Calculated properties

[ωB97X-D3(BJ)] gaseous Cr(CO)4(PF3)⁺, doublet, cation of: tetracarbonyl(trifluorophosphine)chromium (remark: a ground state's spin is unsure): stockholder (Hirshfeld) charge on Cr = 0.35 e, minimum Hirshfeld charge on a single CO ligand = 0.10 e, highest sum of the C and O Hirshfeld charges within one carbonyl ligand = 0.12 e, sum of Hirshfeld atomic charges over the PF₃ ligand = 0.21 e, Hirshfeld spin population on the Cr atom = 0.91, min. Hirshfeld spin on one CO ligand = 0.01